First-principles data

crystal, space group, system, theory, remark, result
amorphous 1:2:1 indium-gallium-zinc oxide, -, "Ga atom (neighbours O at 1.84, 1.85, 1.87 and 1.90 Å; nearest metal Ga at 2.80 Å; 1.93 Å from the defect) at an O vacancy (charge +2; the missing O was bonded to 2 Ga and 1 Zn; nearest metals Ga at 1.9 Å, Zn at 2.3 Å, Ga at 2.6 Å, Zn at 3.2 Å and Zn at 3.2 Å)", LAK on r2SCAN geometries, such values missed their lab check; a learned potential made the glass, nuclear quadrupole coupling constant C_Q of ⁷¹Ga 25.3 MHz; asymmetry parameter of the nuclear quadrupole interaction 0.48
clean (110) surface of molybdenum, -, "I atom (bonded to Ti, and to 2 Mo of the surface; one of 2 alike) of intact adsorbed TiI4, at a coverage of 0.89/nm²", r2SCAN ΔSCF on r2SCAN+rVV10 geometries, "not checked against measurements; partly dissociated, with a bond stretched by over 18%; at best metastable, as a reacted form is lower", "core-level I 3d5/2 binding-energy shift (relative to I bonded to Ti in gaseous titanium tetraiodide, after adding the adsorbate-free surface's work function) -1.30 eV; initial-state part of the I 3d5/2 shift (relative to I bonded to Ti in gaseous titanium tetraiodide, after adding the adsorbate-free surface's work function) 0.84 eV; final-state (screening) part of the I 3d5/2 shift (relative to I bonded to Ti in gaseous titanium tetraiodide, after adding the adsorbate-free surface's work function) -2.14 eV"
bare (0001)-oriented β-Si3N4 surface, -, "surface Si atom (bonded to 3 N, and to N of the adsorbate; 0.3 Å below the adsorbate-free surface's top heavy atom; one of 3 alike) beside intact adsorbed W(NtBu)2(NMe2)2, at a coverage of 0.67/nm²", r2SCAN on r2SCAN+rVV10 geometries, "the surface is metastable, as it has a lower form; partly dissociated, with a bond stretched by over 18%", "Q_Bader of Si (ground state) 3.05 e; net Bader charge of the core-ionized silicon atom, core-hole charge included 2.97 e; CLS_max − CLS_min for Si 2p3/2 over like atoms (initial state) 0.29 eV"
TaN, P-62m, "Ir_N defect, chemical potentials bounded by the elemental phases or spontaneous vacancy formation, competing compounds not considered", PBEsol on r2SCAN geometries, not checked against measurements; may not be converged with the cell's size, "solution energy of Ir under Ta-rich conditions, relative to bulk Ir 5.56 eV; solution energy of Ir under N-rich conditions, relative to bulk Ir 8.24 eV"
interstitial H beneath the Si-terminated (10-11) surface of hexagonal MoSi2, -, "1.4 H/nm², most stable site at depth ≤ 2.15 Å", rev-vdW-DF2, -, maximum relaxation distance of any host atom 1.18 Å; host-lattice strain energy 0.60 eV
4H-SiC, P63mc, "(Ti_Si + Cl_C) complex, 4H polytype, charge +1, spin 1, on the quasi-cubic site of C and the quasi-cubic site of Si, about Cs symmetry, nucleus: C with 4 Si at 1.87 to 1.89 Å, 5.98 Å from the atom with the most spin", HSE, the ground state is unsure, smallest-magnitude principal value of the ¹³C hyperfine tensor 13.5 MHz; intermediate-magnitude principal value of the ¹³C hyperfine tensor 13.6 MHz; largest-magnitude principal component of the carbon-13 HFC tensor 15.7 MHz; core-polarization contribution to the ¹³C isotropic hyperfine coupling constant -0.09 MHz
BN, F-43m, "Cu on B's site, charge -1, spin 1/2, about Cs symmetry, nucleus: N with 3 B at 1.49 to 1.51 Å and 1 Cu at 1.82 Å, 1.82 Å from the atom with the most spin", HSE, -, p contribution to the site's PAW-sphere spin magnetisation 0.044 electrons
bond cleavage in HCOOH* to yield COOH* and H* on Rh(111) with an acetylacetonate adlayer of 1.3 ligands nm⁻², -, "1.57 nm² cell, acac: acetylacetonate", rev-vdW-DF2, not checked against measurements, reaction energy with each species adsorbed separately -0.72 eV
gaseous TiCl3(dmae)⁻, -, "doublet, anion of: trichloro(2-dimethylaminoethoxo)titanium", ωB97X-D3(BJ), -, smallest angle between Ti–Cl and Ti–N bonds at the same Ti atom 84 degrees; largest chlorine–titanium–nitrogen bond angle 170 degrees; smallest angle between Ti–Cl and Ti–O bonds at the same Ti atom 98 degrees; largest chlorine–titanium–oxygen bond angle 135 degrees; θ_N-Ti-O 75 degrees
CoCp2 adsorbed on bare RuAl(110), -, "molecular adsorption, coverage 1.00 nm⁻²", r2SCAN+rVV10, "this method missed its lab check; partly dissociated, with a bond stretched by over 18%; at best metastable, as a reacted form is lower in r2SCAN+rVV10", "energy of adsorption, negative when adsorption is favorable -2.53 eV"
a-In-Ga-O (cation ratio In:Ga = 1:5), -, "H atom (neighbours Ga at 1.89 Å (which has 5 O), In at 1.94 Å (6 O); nearest O at 2.46 and 2.59 Å) at interstitial H (charge -1; as H on metal; nearest metals Ga at 1.9 Å, In at 1.9 Å, Ga at 3.0 Å, Ga at 3.2 Å and Ga at 3.5 Å)", LAK on r2SCAN geometries, "such values missed their lab check, which had only other elements; a learned potential made the glass; usually not the lowest form at this charge", nuclear quadrupole coupling constant C_Q of ²H 0.039 MHz; asymmetry parameter of the nuclear quadrupole interaction 0.40
a-Ga-Zn-O (cation ratio Ga:Zn = 5:1), -, "O atom (bonded to 2 Ga and 1 Zn; 3.27 Å from the defect) at an O vacancy holding two H (charge +2; as one H on metal and a hydroxyl; the missing O was bonded to 3 Ga; nearest metals Ga at 1.8 Å, Ga at 1.8 Å, Ga at 2.5 Å, Ga at 3.3 Å and Ga at 3.4 Å)", HSE06 on r2SCAN geometries, "such values missed their lab check; a learned potential made the glass; the sign means little, as η is near 1", ¹⁷O NMR quadrupolar coupling parameter C_Q -3.86 MHz
polar orthorhombic (Pca21) HfO2 with Ba on 6.25% of the cation sites and Ta on 12.5% of the cation sites, -, "stress-free, one quasi-random Hf26Ta4Ba2O64 cell, lowest unconstrained path found for polarization reversal in 32 formula units", r2SCAN+rVV10, -, transition-state cell volume normalised by the number of cation sites 34.19 Å^3; theoretical bandgap energy (at the transition state) 3.90 eV
CuCl in its bulk form, F-43m, etch reaction CuCl(s) + NH3(g) → CuCl(NH3)(g), r2SCAN+rVV10, -, overall reaction energy per removed atom 0.57 eV
"c-CeO2(111) (fluorite, Fm-3m, free-standing slab, 5 cation layers)", -, "double-sided HCl adsorption, 3 per side per 51 Å² cell", r2SCAN+rVV10, not checked against measurements, "interlayer relaxation between cation layers 1 and 2 relative to the bulk (numbered from the surface, averaged over both faces) 0.0 %; interlayer relaxation between cation layers 2 and 3 relative to the bulk (numbered from the surface, averaged over both faces) 0.0 %"
diamond cubic Si, -, "(S_Si + N_Si) complex, charge 0, spin 1/2, about C3v symmetry, nucleus: S with 3 Si at 2.31 Å, part of the defect, 2.31 Å from the atom with the most spin", HSE, the cell is far too small for this state; sensitive to the k-mesh; the isotropic part lacks core polarization, ³³S Fermi contact hyperfine coupling 137 MHz; anisotropic ³³S hyperfine parameter b (A∥ = a + 2b) 1.35 MHz